Simulation summary

Q: What does r²SCAN+rVV10 give for a single Ni adatom on Ir(111) under 3% of biaxial compression?
A: The shortest adatom–Ir bond length at the global-minimum site is 2.43 Å, the height h at the preferred adsorption site, above the top atom of the clean surface is 1.93 Å, the QTAIM (Bader) charge at the minimum-energy site is 0.36 e, the absolute value of the Hirshfeld-projected spin moment on the adatom, most stable site is 0.92 μB and the energy in the hcp hollow less that in the fcc hollow is 0.025 eV.